Computed values

DFT (PBEsol) run on Fe7Co5Ni2 (P2/m, no. 10), +1% (001) biaxial strain finished: maximum distance from Co to its first-shell neighbors = 2.893 Å, ε⊥ (normal to the (001) plane) = -1.125 %
DFT (PBEsol) run on CoZnSiO4 (Imma, no. 74), +2% (100) biaxial strain finished: maximum distance from Co to its first-shell neighbors = 2.060 Å, ε⊥ (normal to the (100) plane) = -1.314 %
DFT (PBEsol) run on CoNi3B2 (Fmm2, no. 42), uniaxial [001] strain of -1% finished: maximum distance from Co to its first-shell neighbors = 2.678 Å, mean ε_trans = 0.304 %
DFT (PBEsol) run on CoNiSi2 (Pmn2_1, no. 31), -1% (001) biaxial strain finished: maximum distance from Co to its first-shell neighbors = 2.720 Å, ε⊥ (normal to the (001) plane) = 0.924 %
DFT (PBEsol) run on arsenopyrite-type cobalt diantimonide, uniaxial [100] strain of -1.2% finished: maximum distance from Co to its first-shell neighbors = 2.573 Å, mean ε_trans = 0.354 %
DFT (PBEsol) run on CoAgCu2 (Pmm2, no. 25), uniaxial [001] strain of +0.8% finished: maximum distance from Co to its first-shell neighbors = 2.675 Å
DFT (PBEsol) run on FeCoB2 (P2_1/m, no. 11), -2% (100) biaxial strain finished: maximum distance from Co to its first-shell neighbors = 2.149 Å, ε⊥ (normal to the (100) plane) = 1.957 %
DFT (PBEsol) run on Fe3Co5 (Pmm2), +1.6% biaxial strain in the (010) plane (remark: doubtful) finished: maximum distance from Co to its first-shell neighbors = 2.493 Å, ε⊥ (normal to the (010) plane) = -0.351 %
DFT (PBEsol) run on CoFe (Amm2, no. 38) finished: maximum distance from Co to its first-shell neighbors = 2.435 Å
DFT (PBEsol) run on CoPt2Ni (Cm), -1.5% uniaxial strain along [100] finished: maximum distance from Co to its first-shell neighbors = 2.701 Å, mean ε_trans = 0.496 %
DFT (LDA) run on CoPd2NiGe4 (Pm, no. 6), P = 3 GPa finished: maximum distance from Co to its first-shell neighbors = 2.887 Å, volumetric strain = -1.735 %
DFT (PBEsol) run on MnFeCoNi (Pmm2), +0.8% biaxial strain in the (001) plane finished: maximum distance from Co to its first-shell neighbors = 2.471 Å, ε⊥ (normal to the (001) plane) = -0.425 %